low quartz (silicon dioxide), pair made of a substitutional F impurity at the O site and a vacancy on the Si sublattice, charge 0, spin 1/2, about C1 symmetry, nucleus: O with 1 O at 1.45 Å and 1 Si at 1.69 Å, 2.81 Å from the atom with the most spin by DD-PBE0 on HSE06 geometries => ¹⁷O A_iso -6.41 MHz, uniaxial hyperfine constant b of the oxygen-17 nucleus (A∥ = a + 2b) -1.62 MHz, CQ(¹⁷O) -20.0 MHz, site spin magnetisation (Voronoi-cell integration) 0.008 electrons